Computed values

phonons alone in PBEsol, at 300 K run on V3MnFe2C (Fd-3m) finished: mean free path of electrons at 300 K = 1.5 nm